DFT results

the gas-phase reaction SiMe2(OMe)2 + HF → SiMeF(OMe)2 + CH4 was studied in transition-state theory on ωB97M-V//PBE0-D3(BJ) (remark: not checked against measurements; the barrier from the reactants' complex may be much higher), where its log10 k_eff (s⁻¹) per molecule at 100 Pa co-reactant pressure and 200 °C equals -12.0, its log10 k_eff (s⁻¹) per molecule at 100 Pa co-reactant pressure and 300 °C equals -9.5 and its log10 k_eff (s⁻¹) per molecule at 100 Pa co-reactant pressure and 400 °C equals -7.7. monoclinic (P21/c) ZrO2 with Cr on 18.8% of the cation sites and compensating vacancies on 4.69% of the O sites (stress-free, one quasi-random Zr26Cr6O61 cell) was studied in PBEsol (remark: not checked against measurements; the gap is narrow, which makes responses unsure), where its one third of the trace of the optical dielectric tensor equals 5.97. Within PBE0-D3(BJ), the gas-phase reaction BiH2(NCO) → BiH + HNCO (remark: not checked against measurements; the products need a change of spin) is found to have a one-step enthalpic barrier at 298 K of 145.2 kJ/mol and a one-step entropy change on activation at 298 K and 1 bar of -1 J/(mol K). Within r2SCAN+rVV10//rev-vdW-DF2, the reaction Cl2* → 2 Cl* on Si-terminated NbSi2(10-12) (remark: the same calculation in rev-vdW-DF2 missed its lab check; no saddle, as the path falls straight to the products; a reactant or product has no intact minimum) is found to have a highest energy on the proposed pathway, relative to the vapor-phase reactant of -0.74 eV. Within LDA on r2SCAN+rVV10 geometries, a shorted capacitor of polar (Pca21) Hf0.5Zr0.5O2 (001) between W(110) electrodes (8 cation planes thick, ordered alloy, bcc W strained to fit the film, abrupt single-domain model, polarization counted from cubic fluorite, with Ti in place of all the outermost cations at its top interface, polarized away from the top interface) (remark: the same calculation in HSE06 missed its lab check) is found to have an n-type Schottky barrier with polarisation pointing away from the interface of 1.52 eV, a Φn (P pointing toward the interface) of 1.61 eV, a hole Schottky barrier height with polarization pointing away from the interface of 2.51 eV and a p-type SBH (polarization into the interface) of 2.42 eV. Within r2SCAN+rVV10, the reaction O-H* + Hf(OtBu)4 → O-Hf(OtBu)3* + tBuOH (Hf(OtBu)4 = tetrakis(tert-butoxo)hafnium) on β-Si₃N₄(0001) with surface group densities of 6.0 nm⁻² (OH) and 6.0 nm⁻² (NH) (surface cell area 1.50 nm²) (remark: the slab has a lower form) is found to have an atoms-in-molecules (AIM) charge of the reacting H atom at the transition state of 0.64 e and an atoms-in-molecules (AIM) charge of the reacting Hf atom at the transition state of 2.65 e. Er replacing Si in 4H-silicon carbide (space group P6₃mc) (4H, Si(k) site, q = -1, defect concentration 1×10²⁰ cm⁻³, free-carrier scattering neglected, directionally averaged) was studied in PBEsol (partly with r2SCAN force constants) + T-matrix and Boltzmann transport (remark: the same calculation in r2SCAN missed its lab check on dopants that give free carriers; the defect's scattering is probably a little low; from a small supercell, whose images affect the defect strongly), where its phonon thermal conductivity degradation (T = 300 K) equals 71 % and its increase in thermal resistivity at 300 K equals 5.6 m K/kW. Within CCSD(T)//PBE0-D3(BJ), the gas-phase reaction BiH2(OiPr) → BiH3 + Me2CO (remark: not checked against measurements) is found to have a molar enthalpy of reaction, Δ_rH_m, at 298 K of 43.7 kJ/mol.